* the gas-phase silylation WOF4 + SiH2Cl2 → WO(SiHCl2)F3 + HF: r2SCAN-D4//ωB97X-D3(BJ) (ωB97X-V for some structures) (remark: not checked against measurements) H(TS) − H(separated reactants) at 298 K on the singlet (S = 0) surface 187.9 kJ mol⁻¹
* Rh(111) (clean surface), Si atom (bonded to 4 Br) of intact adsorbed SiBr4, coverage 1.01 per nm²: RPBE ΔSCF on r2SCAN+rVV10 geometries (remark: not checked against measurements; at best metastable, as a reacted form is lower) XPS chemical shift of Si 2p3/2 vs. Si bonded to 4 Br in SiBr4(g) (adsorbate-free surface work function added) -2.40 eV
* monoclinic hafnium(IV) oxide, F-La pair (F_{O}–La_{Hf}), charge -1, spin 1/2, on the O site with 3 Hf at a mean 2.08 Å, about C1 symmetry, nucleus: Hf with 7 O at 2.07 to 2.25 Å, 3.17 Å from the atom with the most spin: PBEsol on HSE06 geometries (remark: this charge is never the stable one) local spin population from Voronoi analysis 0.151 electrons
* initially clean α-MoO3(010) slab in which 5.4 oxygen atoms per nm² have each been exchanged for 2 Cl, 1.29 nm² cell: r2SCAN+rVV10 (remark: a rebuilt layer, which a real surface needn't reach; from a provisional projection; the slab may be too thin) bond-averaged Cl-Mo ICOHP for added Cl atoms with Mo coordination number 1 -4.51 eV, mean Cl-Mo bond order (ICOBI) for added Cl bonded to 1 Mo 0.84
* orthorhombic lead(II) zirconate in Pbam, Co interstitial (Co_{i}): DFT (r2SCAN) (remark: a lower state may be missing) number of unpaired electrons per defect of charge -3 0.0, on-site magnetic moment of Co in the +5 charge state, integrated over the PAW sphere 1.52 μ_B, on-site magnetic moment of Co in the +3 charge state, integrated over the PAW sphere 1.66 μ_B, on-site magnetic moment of Co in the +2 charge state, integrated over the PAW sphere 0.86 μ_B, on-site magnetic moment of Co in the +1 charge state, integrated over the PAW sphere 1.81 μ_B, on-site magnetic moment of Co in the 0 charge state, integrated over the PAW sphere 1.18 μ_B
* bare A face of GaAs(111) reconstructed with 2×2 periodicity, reaction PH3(g) → PH2* + H* (dissociative adsorption; PH2 goes to the Ga atom and H to the As atom) at two bonded surface atoms (bare Ga and bare As), 1.66 nm² cell: transition-state theory on HSE06-D3(BJ)//r2SCAN+rVV10 (remark: r2SCAN+rVV10 missed its lab check on barriers) log rate (base 10, s⁻¹ per free site) with the gas at 1 Torr as the initial state, at 400 °C -2.3, log rate (base 10, s⁻¹ per free site) with the gas at 1 Torr as the initial state, at 550 °C -1.4, log rate (base 10, s⁻¹ per free site) with the gas at 1 Torr as the initial state, at 700 °C -0.7, log10 k (s⁻¹) for barrier crossing from the adsorbed state, 400 °C 3.3, log10 k (s⁻¹) for barrier crossing from the adsorbed state, 550 °C 4.9, log10 k (s⁻¹) for barrier crossing from the adsorbed state, 700 °C 6.0
* OH-terminated α-cristobalite SiO2(101) with 4.9 OH nm⁻² as single silanols, reaction O-SiH2(NEt2)* + H2O2 → O-SiH2(OOH)* + HNEt2 (co-reactant's ligand exchange; following O-H* + SiH2(NEt2)2 → O-SiH2(NEt2)* + HNEt2; the grafted Si is bonded to one O of the surface), 1.63 nm² cell: r2SCAN+rVV10 calculated pre-reaction bandgap of the thin slab with surface states included 5.19 eV
* rutile (titanium(IV) oxide), Mg-vacancy pair (Mg_{Ti}–V_{O}), charge +1, spin 1/2, about C1 symmetry, nucleus: Ti with 5 O at 1.75 to 1.99 Å, 1.99 Å from the atom with the most spin: r2SCAN on HSE06 geometries (remark: this charge is never the stable one) ⁴⁷Ti quadrupolar coupling constant 55.2 MHz, local spin population from Voronoi analysis -0.033 electrons